Simulation summary

Task: estimate the r²SCAN result for interstitial O near the interface of orthorhombic HfO2(100) on amorphous SiO2 (0.5 Å into the amorphous SiO2 from interface 1, bonded to 1 Hf + 1 O at charge +1, bonded to 1 Hf + 1 Si at charge -2) (remark: one site in one model; the same calculation in HSE06 missed its lab check).
Answer: ε(+1/-2) above the valence band of orthorhombic-phase HfO2 1.18 eV